DFT results

ωB97X-D3(BJ) run on the gas-phase addition OsO4 + HCl → OsO3(OH)Cl finished: entropy change of the reaction at 298 K and 1 bar = -124.9 J/(mol K), ΔZPE of reaction = 16.2 kJ mol⁻¹
ωB97X-D3(BJ) run on gas-phase protolysis Cu(Me-amd) + HI → CuI + HMe-amd, HMe-amd: N,N'-dimethylacetamidine, Me-amd: N,N'-dimethylacetamidinate finished: entropy change of the reaction at 298 K and 1 bar = 13.0 J/(mol K), ΔZPE of reaction = 17.9 kJ mol⁻¹
ωB97X-D3(BJ) run on gas-phase protolysis Rh(acac)(cod) + HCl → Rh(cod)Cl + Hacac, Hacac: acetylacetone (enol), acac: acetylacetonate, cod: 1,5-cyclooctadiene finished: entropy change of the reaction at 298 K and 1 bar = 56.7 J/(mol K), ΔZPE of reaction = 10.0 kJ mol⁻¹
ωB97X-D3(BJ) run on RhCl(PF3)2 + SiH2Cl2 → Rh(SiH2Cl)Cl2(PF3)2 (gas phase, oxidative addition) (remark: a species has a lower, rearranged form) finished: entropy change of the reaction at 298 K and 1 bar = -181.6 J/(mol K), ΔZPE of reaction = 4.3 kJ mol⁻¹